Calculations on KHgP3O9 (#19) with DFT (r2SCAN) yield a splitting of the top two valence bands of 0.00 eV. With DFT (r2SCAN), we obtain for ErCoGa5 (#123) a Ga 4p orbital occupancy per atom of 2.0 and an E_F-referenced center of mass of the occupied Ga 4p partial DOS of -3.79 eV. Calculations on Ca(BF4)F (#15) with DFT (r2SCAN) yield a mean atomic volume of 15 A^3/atom. With DFT (r2SCAN), we obtain for YbPdAl2 (#63) a modulus of elasticity in shear of 38.1 GPa, a modulus of elasticity in tension of 98.1 GPa, a Poisson coefficient of 0.29, a mass density of 7.29 g/cm³, an inverse volume compressibility of 72.4 GPa and a universal anisotropy factor A_U of 0.93.